{"compound": "H-terminated Ge(001)-(2×1) except at the reaction site", "system": "reaction SiH3CH3(g) → SiH2CH3* + H* (dissociative adsorption; SiH2CH3 goes to the Ge atom and H to the Sn atom) at the two atoms of one dimer (bare Ge and bare Sn), surface cell area 2.56 nm²", "method": "r2SCAN+rVV10", "length of the newly formed Si-Ge bond in the product [Å]": 2.39, "length of the newly formed H-Sn bond in the product [Å]": 1.72}